DFT results

r²SCAN+rVV10 and r²SCAN run on SrAgBiSe3 [P21/m] finished: averaged LO-phonon energy E_LO = 20 meV
r²SCAN+rVV10 and r²SCAN run on PtCr2O8 [C2/m] finished: averaged LO-phonon energy E_LO = 99 meV
r2SCAN run on BaSrMgWO6 [F-43m] finished: averaged LO-phonon energy E_LO = 63 meV
r²SCAN+rVV10 and r²SCAN run on Ba2TiS4 [Pnma] finished: averaged LO-phonon energy E_LO = 22 meV
r²SCAN+rVV10 and r²SCAN run on NaPrTe2 [Fd-3m] finished: averaged LO-phonon energy E_LO = 21 meV
r2SCAN run on Cu6Zn3As4S12 [R3] finished: averaged LO-phonon energy E_LO = 34 meV
r²SCAN+rVV10 and r²SCAN run on BaSrZnP2 [Cmc2_1] finished: averaged LO-phonon energy E_LO = 31 meV
r2SCAN run on BaAu2O2 [I41/amd] finished: averaged LO-phonon energy E_LO = 20 meV
r²SCAN+rVV10 and r²SCAN run on BiInS [C2/m] finished: averaged LO-phonon energy E_LO = 30 meV
r2SCAN run on NdHo3S6 [P2_1/m] finished: averaged LO-phonon energy E_LO = 37 meV
r2SCAN run on terbium(III) selenide [Pnma] finished: averaged LO-phonon energy E_LO = 25 meV
r²SCAN+rVV10 and r²SCAN run on In2Se2S [I41md] finished: averaged LO-phonon energy E_LO = 22 meV